DFT results

stannite-type copper manganese tin sulfide | r2SCAN meta-GGA | electrons per atom (filled shells, Cu 3d) 9.7 | band centre from the valence band top (filled shells, Cu 3d) -1.83 eV | electrons per atom (filled shells, Mn 3d) 5.3 | band centre from the valence band top (filled shells, Mn 3d) -3.20 eV | electrons per atom (filled shells, Sn 5s) 1.2 | band centre from the valence band top (filled shells, Sn 5s) -9.14 eV
C3H3MnNaO6 (P213) | r²SCAN+U+rVV10 | net moment 0.00 μB per atom
CeYGa2Br2 (cerium yttrium gallium bromide) (No. 156) | r²SCAN+rVV10 | energy of formation -1.42 eV per atom
Rb3ZrSe3 (C2/m) | r²SCAN+rVV10 | energy of formation -1.43 eV per atom